First-principles data

Calculations on an m-Hf0.5Zr0.5O2 (-111) slab in vacuum (P21/c, 6 cation layers) (Hf and Zr in alternate planes, with 2 H2O taken up on each face, doped with 2 N for O and 1 O vacancy per 44 Å² cell, dopants in the middle layers) with r2SCAN+rVV10 (remark: not checked against measurements; sensitive to the arrangement of H; the k-mesh can miss a band edge) yield an IP at the higher-vacuum-level face (pre-doping) of 6.54 eV, an ionization energy of the face with the lower pre-doping vacuum level of 6.25 eV, a χ at the face whose vacuum level was higher before doping of 3.06 eV, an electron affinity at the face with the lower pre-doping vacuum level of 2.77 eV and a calculated bandgap (counting any surface states) of 3.48 eV.